Simulation summary

A (0001) slab of Sn₂Se₃ (tin sesquiselenide) (space group P3̄m1, #164) was studied in r²SCAN (remark: on (0001), C nearest to Se, O to Se and Sn), where its r²SCAN co-adsorption energy of adjacent CO₂ fragments equals 2.77 eV.
rock-salt magnesium sulfide was studied in HSE06, where its calculated E_g^dir equals 4.93 eV.
CrGaNiO₄ (space group P4₁22, #91) was studied in r²SCAN, where its calculated electronic band gap equals 2.61 eV.
O₅SrTi₂ (space group Pnma, #62) was studied in the study of doping limits (r2SCAN, against HSE06's band edges), where its n-type doping limit (E_CBM − E_F) equals -0.14 eV and its p-type doping limit above the VBM equals 1.57 eV.